Simulation summary

Calculations on HfMoSe4 (space group P-3m1) with PBE+D3(BJ) yield a volume per atom of 22 Å³ per atom.
With SevenNet-l3i5 (machine-learned potential), we obtain for CdMgV2O7 (space group C2) a volume per atom of 14 Å³ per atom.
Calculations on HfTaSi2 (space group Pmm2) (at p = 2.5 GPa) with DFT (PBE) yield a volume per atom of 16 Å³ per atom.
Calculations on ordered Sn0.25Si0.75O2 (space group Fmm2) with MACE-MPA-0 (machine-learned potential) yield a volume per atom of 20 Å³ per atom.
Calculations on Sn2Si3CGe4 (space group Imm2) (under biaxial strain of +2% in the (001) plane) with DFT (PBEsol) yield a volume per atom of 22 Å³ per atom.
With DFT (PBEsol), we obtain for OsRuB4 (space group Pmm2) (under biaxial strain of -2% in the (001) plane) a volume per atom of 9 Å³ per atom.
Calculations on ZrSi2N4 (space group Pm) (+1% [100] uniaxial strain) with GFN1-xTB (tight binding) (remark: doubtful: it relaxed to a cell whose proportions differ from the given one's by over 8%) yield a volume per atom of 12 Å³ per atom.
Calculations on BaPbTi2O6 (space group Fm-3m) with DFT (PBEsol) yield a volume per atom of 12 Å³ per atom.